{"formula": "amorphous Al2O3 with 7.2 OH per nm²", "case": "reaction O-H* + MoO2Cl2 → O-MoO2Cl* + HCl at a full inhibitor layer of trimethoxy(phenyl)silane (bound by SiPh(OMe)3 + H* → SiC8H11O2* + CH4O; 1.8 per nm²), 1.11 nm² cell, gas at 10 Pa", "xc": "transition-state theory on ωB97M-V//r²SCAN+rVV10", "remark": "not checked against measurements; one patch of a glass that a learned potential made; the slab has a lower form; with estimated vibrations", "Arrhenius activation energy of the reaction from the adsorbed state at 400 °C [eV]": 0.77, "log10 of the forward rate constant from the adsorbed state (s⁻¹) at 400 °C": 7.4, "log10 of the back-reaction rate constant in s⁻¹ at 400 °C": 12.1, "base-10 logarithm of the reactive sticking coefficient, 400 °C": -4.8}